DFT results

SevenNet-l3i5 (machine-learned potential) predicts that tetragonal Sr3TiRuO7 (I4mm, tetragonal) (-3% biaxial strain parallel to (110)) has an E_strained − E_unstrained of 19.89 meV per atom and an average in-plane normal stress (+ tensile, − compressive) of -8.272 GPa. PET-MAD-S 1.6 (machine-learned potential) predicts that rhombohedral Zn3InAlO6 (R3m, rhombohedral) (+2% uniaxial strain parallel to [0001]) has an E_strained − E_unstrained of 2.978 meV per atom and a longitudinal stress in uniaxial tension (+) or compression (−) of 4.198 GPa. PET-OMat-S (machine-learned potential) predicts that Ge3Si (R3m) (-0.75% biaxial strain in the (0001) plane) has an E_strained − E_unstrained of 1.273 meV per atom and an average in-plane normal stress (+ tensile, − compressive) of -1.218 GPa. LDA gives orthorhombic In5P2As3 (Imm2, orthorhombic) (+0.75% biaxial strain parallel to (010)) an E_strained − E_unstrained of 1.138 meV per atom and an average in-plane normal stress (+ tensile, − compressive) of 0.884 GPa. PET-OMAD-S (machine-learned potential) predicts that Ti2GeSi3 (P2/c) (+2% biaxial strain in the (001) plane) has an E_strained − E_unstrained of 9.274 meV per atom and an average in-plane normal stress (+ tensile, − compressive) of 5.020 GPa. PET-OMAD-S (machine-learned potential) predicts that trigonal Hf3Zr3Al6C10 (P3m1, trigonal) (+4.5% biaxial strain parallel to (11-20)) has an E_strained − E_unstrained of 55.98 meV per atom and an average in-plane normal stress (+ tensile, − compressive) of 15.72 GPa. PBE predicts that an isolated sheet of BiOI (uniaxial ε = +1% along the shortest lattice translation) has an E_strained − E_unstrained of 0.621 meV per atom and a uniaxial stress as force per unit width (positive for tension) of 0.710 N/m. PBEsol predicts that a sheet of In2SeS (+2.4% biaxial strain in its plane) has an E_strained − E_unstrained of 8.400 meV per atom and an average in-plane stress (tensile positive) of 1.634 N/m. CHGNet 0.3.0 (machine-learned potential) predicts that c-BN (+1% biaxial strain parallel to (001)) has an E_strained − E_unstrained of 1.760 meV per atom and an average in-plane normal stress (+ tensile, − compressive) of 4.889 GPa. PET-OMAD-S (machine-learned potential) gives orthorhombic Nb2O5 (Cmmm, orthorhombic) (-1% uniaxial strain parallel to [001]) an E_strained − E_unstrained of 2.724 meV per atom and a longitudinal stress in uniaxial tension (+) or compression (−) of -6.386 GPa. MACE-MPA-0 (machine-learned potential) gives Mn2ReCSn (P4/mmm) (+1% biaxial strain in the (001) plane, other dimensions held) an E_strained − E_unstrained of 2.098 meV per atom and an average in-plane normal stress (+ tensile, − compressive) of 2.542 GPa. MACE-MPA-0+D3(BJ) (machine-learned potential) predicts that InGa3B4O12 (R32) (-2.4% biaxial strain in the (0001) plane) has an E_strained − E_unstrained of 17.34 meV per atom and an average in-plane normal stress (+ tensile, − compressive) of -12.45 GPa.